Computed values

Crystal; Case; Method; Remark; Transition level above valence band of monolayer WS2 (+1/0) [eV]
W vacancy (V_W) close to the interface between amorphous HfO2 and the underlying monolayer WS2; in monolayer WS2, 3.1 Å from interface 2, coordinated by 6 S; TASK; "one site in one model; a metastable level in HSE06; the carrier is trapped on other atoms nearby; not converged with the cell's size; the same calculation in HSE06 missed its lab check"; 0.16